Computed values

monoclinic IrPt$_{4}$Pd$_{3}$ (#12), Au$_{\mathrm{Pd}}$ center (next to 4 Pd and 8 Pt), on 1 of 12 sublattice sites; DFT (PBEsol); substitution energy: 0.2 eV
orthorhombic Co$_{6}$Hf$_{2}$ZrSi$_{6}$ (#69), Ga$_{\mathrm{Si}}$ center (site 2 of 2), on 1 of 18 sublattice sites; DFT (PBEsol); substitution energy: 1.3 eV
Cd3Zn5Te8 (Pmm2), Cl substituting for Te (site 5 of 6), 1 in 16; r²SCAN+D3(BJ)-ATM (remark: doubtful); substitution energy: 0.4 eV
CuPbF6 (P-1), Ga substituting for Cu, 1 in 4; r²SCAN+rVV10; substitution energy: -3.9 eV